When breakdown of Si(CH3)3(OH) already adsorbed on molybdenum (110) into Si(CH3)2(OH)* and CH3* is calculated with RPBE//rev-vdW-DF2 (remark: not checked against measurements), the ΔE_r (each adsorbed species calculated separately) is -0.41 eV. We ran LC-ωPBE-D3(BJ)/SMD//B3LYP-D4 on the aqueous cleavage of the Si-O bond of Si(OH)3-OAl(OH)3⁻ (a cluster model of a silicate of Al) by water (associative pathway in pure water, 3 extra explicit H2O) (remark: this method missed its lab check; the metal has fewer neighbors than in many solids, so may react far more easily than its film; the metal may hold too few waters; forms with a further bridge, which can be much lower, were left out) and found that its Gibbs free energy of activation ΔG‡ at 25 °C for the greatest climb from the reactants or any previously reached minimum is 107.1 kJ/mol and its lg(k/s⁻¹) per bond from Eyring theory in pure H2O at 25 °C is -6.0.